ωB97X-D3(BJ) gives the transition state of the gas-phase addition Mo((CH3)3CN)2Cl2 + H2O → Mo((CH3)3CNH)((CH3)3CN)(OH)Cl2 (singlet path) an abs(ν_imag) of 1438 cm⁻¹ and a sum of Hirshfeld charges on the atoms of the first reactant of 0.13 e.
ωB97X-D3(BJ) gives TS(W(CH3)6 + H → W(CH2)(CH3)5 + H2, gas-phase abstraction) (on the S = 1/2 spin surface) an abs(ν_imag) of 1417 cm⁻¹, a sum of Hirshfeld charges on the atoms of the first reactant of 0.03 e and an integrated spin density on the atoms of reactant 1 of 0.57.
ωB97X-D3(BJ) gives the transition state of the gas-phase protolysis SiCl2(OCH3)2 + CH3OH → SiCl(OCH3)3 + HCl (singlet path) an abs(ν_imag) of 48 cm⁻¹ and a sum of Hirshfeld charges on the atoms of the first reactant of -0.27 e.
ωB97X-D3(BJ) predicts that the transition state of the gas-phase addition Mo((CH3)3CN)2(N(CH3)2)2 + N2H4 → Mo((CH3)3CNH)((CH3)3CN)(N(CH3)2)2(NH2NH) (on the singlet surface) has an abs(ν_imag) of 1567 cm⁻¹, an additional inter-reactant Mo–H bond distance of 2.19 Å, a Mayer bond index of the additional Mo–H bond joining the two reactants of 0.14 and a sum of Hirshfeld charges on the atoms of the first reactant of 0.12 e.
ωB97X-D3(BJ) gives the transition state of the gas-phase protolysis Rh(Me-amd)(CO)2 + N2H4 → Rh(NH2NH)(CO)2 + HMe-amd (singlet path; HMe-amd: N,N'-dimethylacetamidine, Me-amd: N,N'-dimethylacetamidinate) an abs(ν_imag) of 1075 cm⁻¹ and a sum of Hirshfeld charges on the atoms of the first reactant of 0.03 e.
ωB97X-D3(BJ) predicts that the transition state of the gas-phase oxidative addition Ru(dmbd)(CO)2 + H2S → RuH(dmbd)(SH)(CO)2 (singlet path; dmbd: 2,3-dimethylbutadiene) has an abs(ν_imag) of 656 cm⁻¹ and a sum of Hirshfeld charges on the atoms of the first reactant of 0.16 e.
ωB97X-D3(BJ) predicts that the saddle point for the gas-phase Ta(CH3)3Cl2 + GeH4 → TaH(CH3)3Cl + GeH3Cl ligand-exchange reaction (on the singlet surface) has an abs(ν_imag) of 188 cm⁻¹, an additional inter-reactant Ta–Ge bond distance of 3.34 Å, a Mayer bond index of the additional Ta–Ge bond joining the two reactants of 0.17 and a sum of Hirshfeld charges on the atoms of the first reactant of -0.05 e.
ωB97X-D3(BJ) gives the SiH(CH3)2(OH) + H2O → SiH(CH3)(OH)2 + CH4 protolysis transition state in the gas phase (on the singlet surface) an abs(ν_imag) of 1345 cm⁻¹, an additional inter-reactant Si–H bond distance of 1.83 Å, a Mayer bond index of the additional Si–H bond joining the two reactants of 0.15 and a sum of Hirshfeld charges on the atoms of the first reactant of -0.03 e.